Computed values

Task: estimate the HSE06 result for CdLaZnIn2 (space group I-4m2, no. 119).
Answer: calculated bandgap energy 0.00 eV

Q: What does optB88-vdW give for ScMoSnN (space group P63mc, no. 186) (remark: doubtful: it includes the strain energy of another functional's geometry)?
A: The formation enthalpy is -0.78 eV/atom.

Task: estimate the r²SCAN+rVV10 result for Hf4W (space group I4/m).
Answer: mean atomic volume 20.7 Å^3/atom

Q: What does r2SCAN give for Sr4Sn2TeSe5 (space group C2/m)?
A: The mass density is 4.927 g/cc, the mean nearest-neighbour distance is 3.041 Å, the a-axis lattice constant is 23.04 Å, the unit-cell edge length b is 4.445 Å, the c lattice constant is 7.758 Å and the lattice angle β of the conventional cell is 109.6 degrees.

Task: estimate the PBEsol result for CsKBr2 (space group R-3m).
Answer: static k value 5.7

Q: What does r2SCAN give for Ga3Al (space group Pm-3m)?
A: The formation enthalpy is 0.13 eV/atom.

Q: What does optB88-vdW give for Sr2PtH4 (space group I4/mmm, no. 139) (+2% biaxial strain in the (001) plane) (remark: without LO-TO splitting)?
A: The highest-frequency Γ mode without LO–TO splitting is 1984 cm⁻¹.

Q: What does LDA give for SiP (space group R-3m, no. 166) (at 4.5 GPa)?
A: The min. optical phonon freq. at Γ (imag. as negative) is 97.93 cm⁻¹.

As measured, SnS2 (berndtite, P-3m1) has a formation enthalpy of -153.6 kJ/mol (298 K).
Task: estimate the r²SCAN+rVV10 result for SnS2 (space group I-42d) (remark: doubtful: it relaxed to a cell whose proportions differ from the given one's by over 8%).
Answer: formation enthalpy -0.49 eV/atom

In experiments on Cu2P (phase not stated), the density is 6.4 g/cm³.
Q: What does r2SCAN give for Cu2P (space group Fm-3m, no. 225)?
A: The a-axis lattice constant is 5.445 Å, the mass density is 6.502 g/cc and the mean nearest-neighbour distance is 2.358 Å.

Q: What does PET-OMat-S (machine-learned potential) give for WRuIr2 (space group P4/mmm, no. 123)?
A: The modulus of rigidity (Hill average) is 200.2 GPa, the VRH-averaged elastic modulus E is 498.5 GPa, the elastic constant C11 is 512.0 GPa, the elastic constant C12 is 242.1 GPa, the elastic constant C13 is 225.2 GPa and the elastic constant C33 is 523.7 GPa.

Q: What does PBEsol give for Na2GaAlO4 (space group I-4, no. 82)?
A: The min. optical phonon freq. at Γ (imag. as negative) is 144.3 cm⁻¹, the ⟨ε∞⟩ is 2.894, the lattice thermal conductivity (κxx + κyy + κzz)/3 at room temperature is 6.856 W/(m·K), the phonon thermal conductivity perpendicular to the c-axis at room temperature is 6.972 W/(m·K), the lattice thermal conductivity in the c direction at room temperature is 6.624 W/(m·K) and the κl,avg (300 K, no isotope scattering) is 6.867 W/(m·K).

Task: estimate the LDA result for AgCu5 (space group P4/mmm) (-1.5% uniaxial strain along [110]) (remark: doubtful: the k-mesh, or the interpolation on it, may be too coarse).
Answer: strain energy per atom 0.591 meV atom⁻¹ and uniaxial stress σ (positive in tension) -0.752 GPa

Task: estimate the PBEsol result for NbNi2 (space group Fd-3m, no. 227).
Answer: DOS within ~0.2 eV of EF 1.693 states/eV per atom

Q: What does r2SCAN give for MnCo4Ga3 (space group R-3m, no. 166) (-3.6% biaxial strain in the (0001) plane, other dimensions held) (remark: without LO-TO splitting)?
A: The highest-frequency Γ mode without LO–TO splitting is 325 cm⁻¹.

Task: estimate the SCAN+rVV10 result for In4PAsSb2 (space group P-4m2, no. 115).
Answer: calculated bandgap energy 0.00 eV